DFT results

Formula	Space group	System	Functional	E_surf [J m⁻²]
PbIn2S4	Pnma	(100) surface, another cut	r²SCAN	0.44